First-principles data

LDA gives ScBN₂ (P4/mmm) (external pressure of 6 GPa) a theoretical band gap of 0.00 eV.